| Crystal | System | Method | Remark | ¹⁷O quadrupolar coupling constant C_Q [MHz] |
|---|---|---|---|---|
| a-InGaZnO₄ | O atom (bonded to 2 In, 1 Ga and 1 Zn at 1.86 to 2.20 Å), defect-free, quenched sample 7 | r2SCAN with semicore states | such values missed their lab check; a learned potential made the glass | -2.95 |